Simulation summary

| Formula | Symmetry | System | Method | Remark | Result | measured |
|---|---|---|---|---|---|---|
| wurtzite GaN with La on 16.7% of the cation sites | - | (0001) film at +3% biaxial strain, one quasi-random Ga40La8N48 cell, uniform polarization reversal through the layered hexagonal structure | r²SCAN+rVV10 | - | average volume per cation in the transition-state structure 25.73 Å^3; (c/a)_TS 1.496; calculated VBM–CBM gap (at the transition state) 1.5 eV | - |
| Si(100)-(2×1), with one H on each dimer atom | - | etch step (*O)2(*SiH)SiH + H2O2(g) → (*O)2SiH(OH) + *SiH(OH) (H2O2 breaking the Si-Si dimer bond; O inserted in two of its back bonds), 1.18 nm² cell | r²SCAN+rVV10 | not checked against measurements | ΔE<sub>ads</sub> before reaction (negative if bound) -0.35 eV; product energy with respect to the separated reactants -6.04 eV | - |
| H<sub>3</sub>O⁺-assisted Si–O scission of Si(NH<sub>2</sub>)(OH)<sub>2</sub>-OSiH<sub>3</sub> (SiON cluster model) by HF in water | - | microsolvated by 3 additional H2O, c(preassociated etchant) = 1 mol/L, associative path | ωB97M-V/C-PCM//B3LYP-D4 | this method missed its lab check; the change with temperature is unreliable; probably overstates the barrier, as another protonated group would leave first | log₁₀(k<sub>TST</sub>/s⁻¹) per bond (80 °C, [preassociated etchant] = 1 M) 8.0 | - |
| O_i in low-density a-InGaZnO<sub>4</sub> (ρ = 5.53 g/cm³) | - | site relaxing to a peroxide at q = 0, d(O–Zn) = 1.96 Å and d(O–In) = 2.13 Å on the first O, d(O–In) = 2.18, 2.24, 2.33 Å on the second | HSE06 (relaxed in HSE06) | a learned potential made the glass; not checked against measurements, and a related check on crystals missed; one site in one model; includes a lasting rearrangement of the glass | effective correlation energy U -1.14 eV | - |
| α-cristobalite SiO<sub>2</sub>(101) surface with a single-silanol density of 4.9 nm⁻² | - | reaction O-HfCl3* + NH3 → O-HfCl2(NH2)* + HCl (co-reactant's ligand exchange; following O-H* + HfCl4 → O-HfCl3* + HCl; the grafted Hf is bonded to one O and one OH of the surface), periodic surface cell, 1.63 nm² | r²SCAN+rVV10 | the saddle may be that of another motion | TS distance between the H and Cl atoms that become bonded 1.29 Å; TS distance between the Hf and N atoms that become bonded 2.05 Å; transition-state interatomic distance of the N–H bond broken in the reaction 2.99 Å; transition-state interatomic distance of the Hf–Cl bond broken in the reaction 4.37 Å; lower bound on the imaginary frequency of the transition state 81 cm⁻¹ | - |
| SiCH₃ adsorbate on the Si termination of hexagonal MoSi₂(10-11) | - | - | rev-vdW-DF2 | this method missed its lab check | formation energy relative to CH<sub>4</sub>(g), SiH<sub>4</sub>(g) and H<sub>2</sub>(g) -0.75 eV | - |
| reaction Ta((CH3)3CN)* → Ta(CH3C(CH2)(CH3)N)* + H* on Si-terminated TaSi2(10-12) | - | - | optB88-vdW//rev-vdW-DF2 | this method puts whole depositions too far uphill | reaction energy at infinite separation of the adsorbed species -0.02 eV | - |
| Ag_Al in Al<sub>3</sub>Ta(110) (Al termination, depth 1.1 Å) | - | - | BEEF-vdW on rescaled rev-vdW-DF2 geometries | the same calculation in rev-vdW-DF2 missed its lab check on pure metals | substitutional formation energy E<sub>form</sub> (Ag supplied by solid silver, Al removed to solid aluminum) 1.18 eV; segregation energy ΔE<sub>seg</sub> referenced to a like site 4.0 Å beneath the surface (negative values favour this site) -0.30 eV | - |
| monoclinic HfO<sub>2</sub> | P2<sub>1</sub>/c, monoclinic | vacancy–indium defect pair (V<sub>O</sub>–In<sub>Hf</sub>), charge 0, spin 1/2, on the O site with 3 Hf at a mean 2.08 Å, about C1 symmetry, nucleus: Hf with 6 O at 2.03 to 2.16 Å, 3.86 Å from the atom with the most spin | DD-PBE0 on HSE06 geometries | this charge is never the stable one | atomic spin population (Voronoi partitioning) 0.119 electrons | - |
| the reaction Ru(OH)* → Ru* + OH* on Ru(10-11) | - | - | RPBE//rev-vdW-DF2 | this method puts whole depositions too far uphill | reaction energy at infinite separation of the adsorbed species 0.48 eV | - |
| 4H-SiC | P63mc | Mg on C's site, 4H polytype, quasi-cubic (k) C site, charge +2, 2 unpaired electrons, Mg relaxed off the site, no free-carrier scattering, 1e20 defects/cm³ | PBEsol (partly with r²SCAN force constants) + T-matrix and Boltzmann transport | the same calculation in r2SCAN missed its lab check on dopants that give free carriers; the defect's scattering is probably a little low; leaves out scattering by the defect's spin or reorientation; may not be converged in the phonon mesh; from a small supercell, whose images affect the defect strongly | 300 K lattice thermal conductivity k<sub>⊥c</sub> 141 W/(m K); c-axis lattice thermal conductivity κ<sub>L</sub> at 300 K 140 W/(m K) | - |
| dangling bond on nitrogen bridging two silicon atoms, with hydrogen introduced, near the interface of a Si<sub>2</sub>N<sub>2</sub>O film on (001)-oriented Si | - | 4.7 angstroms inside the Si<sub>2</sub>N<sub>2</sub>O (amorphous) from interface 2 | DFT (r2SCAN) | one site in one model; a lower structure may be missing; not checked against measurements | ΔE<sub>rxn</sub> for passivation (ref. molecular H<sub>2</sub>, E<sub>F</sub> at Si midgap, neg. = exothermic) -1.78 eV | - |
| polar orthorhombic (Pca21) ZrO2 with Ge on 6.25% of the cation sites | - | (111) film at 0% biaxial strain, one quasi-random Zr30Ge2O64 cell, uniform polarization reversal with the polar and spacer layers swapping roles | r²SCAN+rVV10 | not checked against measurements | ferroelectric switching barrier 15.9 meV per formula unit; reaction energy of polarization switching, E<sub>final</sub> − E<sub>initial</sub>, without dopant rearrangement 0.0 meV per formula unit; ½ΔP on switching, c-axis component 43.4 μC cm⁻²; spontaneous polarisation normal to the film surface, P<sub>s</sub>,⊥ 25.4 μC cm⁻² | - |
| reaction SiH2Cl* → SiH2* + Cl* on Si-terminated ZrSi2(021) (axes c < a < b) | - | - | harmonic transition-state theory on rev-vdW-DF2 | this method missed its lab check on barriers; the barrier may be too low, as DFT didn't follow the whole path | log10 of the rate constant of the forward reaction in s⁻¹ at 200 °C 9.3; log10 of the rate constant of the forward reaction in s⁻¹ at 300 °C 9.8; log10 of the rate constant of the forward reaction in s⁻¹ at 400 °C 10.1; log10 of the reverse rate coefficient in s⁻¹ per surface site at 300 °C, for unit coverages of the reacting species 4.8 | - |
| aqueous conversion of [Mn(HPO4)(H2O)5] (octahedral, sextet, ligand bound by 1 phosphoryl O, protonated at phosphoryl O) to [Mn(HPO4)(H2O)4] (trigonal bipyramidal, sextet, ligand bound by 1 phosphoryl O, protonated at phosphoryl O) | - | balanced by liquid water; ligand, in any protonation state: phosphate | r²SCAN-D4/SMD//B3LYP-D4 with no outer waters | not checked against measurements | standard Gibbs free energy change at 25 °C 8.7 kJ/mol | - |
| outward diffusion of O at the Al-terminated RuAl(100) surface | - | 1.4 O atoms/nm², from its most stable site 2.15 to 4.3 Å deep to that up to 2.15 Å deep | BEEF-vdW + harmonic transition-state theory on rescaled rev-vdW-DF2 geometries and vibrations | not checked against measurements | lg(k/s⁻¹) at 200 °C -7.4; lg(k/s⁻¹) at 300 °C -3.9; lg(k/s⁻¹) at 400 °C -1.4 | - |
| Al | Fm-3m, cubic | Mn on one Al site paired with F displaced from the center of a second, vacant Al site, supercell size: 108 sites | DFT (r2SCAN) | - | Mn–F distance in the lowest-energy configuration found 3.41 Å | - |
| GaN | - | substitutional calcium impurity at the gallium site (Ca<sub>Ga</sub>), N↑ − N↓ equivalent to 1 μB at q = 0 and 0 μB at q = -1 | HISS | this method missed its lab check | acceptor level (0/−) above E<sub>v</sub> 0.85 eV; acceptor level (0/−) below E<sub>c</sub> 3.21 eV | GaN (P63mc): defect level above the valence band 169 meV (for Ca, acceptor, ion-implanted, approximate), defect level above the valence band 169 meV (for Ca, acceptor activation energy) |
| CH<sub>3</sub>CHCH<sub>2</sub>* -> CH<sub>3</sub>CCH<sub>2</sub>* + H* on γ-TiAl(110) with Al termination | - | - | optB88-vdW//rev-vdW-DF2 | the same calculation in rev-vdW-DF2 missed its lab check | activation energy from the adsorbed reactant 0.60 eV; E<sub>TS</sub> relative to the gas-phase reactant 0.15 eV | - |
| wurtzite GaN with substitutional Be on 6.25% of cations, charge-compensated by N vacancies on 2.08% of the N sublattice | - | fully relaxed Ga<sub>45</sub>Be<sub>3</sub>N<sub>47</sub> supercell, one special quasi-random structure | DFT (r2SCAN) | not checked against measurements | clamped static relative permittivity perpendicular to the c axis 9.63; κ<sub>33</sub> (static, fixed strain) 10.58 | - |
| gas-phase reaction Mo(CO)5 + Si(NH2)(OSiH3)3 → MoH(NHSi(OSiH3)3)(CO)5 | - | second reactant: a molecular model of an amino group on oxide; surface modeled: silicon oxynitride | ωB97X-D3(BJ) | the product's new H bridges the metal and a ligand's carbon | Mo Hirshfeld charge (product) 0.33 e | - |
| β-Si<sub>3</sub>N<sub>4</sub>(0001) surface with 6.0 NH<sub>2</sub>/nm² and 6.0 NH/nm² | - | reaction N-AlMe2* + NH3 + NH3 → N-AlMe(NH2)* + CH4 + NH3 (co-reactant's ligand exchange; following N-H* + AlMe3 → N-AlMe2* + CH4; the grafted Al is bonded to one N and two NH2 of the surface), periodic surface cell, 1.50 nm² | ωB97M-V//r²SCAN+rVV10 | r2SCAN+rVV10 missed its lab check on barriers | E<sub>a</sub> from the adsorbed state 1.90 eV; apparent barrier referenced to separated reactants 1.18 eV | - |
| the reaction dmap* → CH3N(CH3)CHCH(CH3)O* + H* on Si-terminated NiSi2(111) | - | dmap: 1-dimethylamino-2-propoxide | RPBE//rev-vdW-DF2 | the barrier may be too low, as DFT didn't follow the whole path | activation energy from the adsorbed reactant 1.07 eV | - |
| MgSiO<sub>3</sub> (amorphous) | - | one H2 molecule, closest guest–host pair H···O at 1.87 Å, in one cell's bottleneck, bounded by a ring of 4 Mg, 1 Si and 5 O and centred 1.81 Å from the nearest atom of the glass without the guest | PBE0-D3(BJ) on r²SCAN+rVV10 geometries | not checked against measurements; a learned potential made the glass; bonds of the glass change; counted from a lower form of the glass | permeation activation energy E<sub>P</sub> (maximum along the most favorable pathway through the glass, measured from the free gas) 0.85 eV; percolation barrier for diffusion through the glass, measured from the deepest site 1.02 eV | - |